Computed values

Mn3Ti5 in P4/mmm, #123 was studied in r2SCAN, where its cell volume per atom equals 14.4 Å^3/atom.

Within r2SCAN, Mn2TiZr in P4/mmm, #123 is found to have a cell volume per atom of 16.9 Å^3/atom.